We ran DFT-PBEsol on PdTeSe (space group #31) and found that its average DOS within approximately ±0.2 eV of the Fermi level is 0.525 states/eV per atom, its direction-averaged ωp is 3.758 eV and its orientation-averaged ρλ product is 18.39 10⁻¹⁶ Ω m².

We ran TM on Ba2ZrNbO6 (space group #225) (at 2 gigapascals) and found that its average DOS within approximately ±0.2 eV of the Fermi level is 0.216 states/eV per atom.

When MgZn8 (space group I4/mmm) is calculated with DFT-PBEsol, the average DOS within approximately ±0.2 eV of the Fermi level is 0.298 states/eV per atom.

When Y3AuZn2 (space group P4/mmm) is calculated with r2SCAN+SOC, the average DOS within approximately ±0.2 eV of the Fermi level is 0.673 states/eV per atom.